Calculated properties

Ca2Zn2SiGe [P-6m2], neutral Ca vacancy, 24-atom cell, from the pure elements by MACE-MPA-0 (machine-learned potential) -> formation energy E_f 2.86 eV
tetragonal MoCo2Ni intermetallic [I-4m2, No. 119], (100) face, 7.1 Å thick layer by optB86b-vdW -> average DOS within approximately ±0.2 eV of the Fermi level 1.304 states/eV per atom, spin polarization P close to the Fermi level -29.57 %, maximum local spin moment 1.577 μ_B